{"compound": "GaSb", "space_group": "F-43m", "system": "Te on Sb's site at the Sb core of the 90° Shockley partial, Burgers vector 1/6⟨112⟩, line along ⟨110⟩, glide plane (111), core structure: glide set, with the double-period reconstruction, one defect per 17.3 Å of line", "method": "DFT-r2SCAN", "remark": "this method missed its lab check in Si; includes the potential of a charged line, which depends on the cell", "binding energy to the dislocation (positive if they attract, Fermi level at mid-gap, charge -1 at the core and +1 in the bulk) [eV]": 0.63}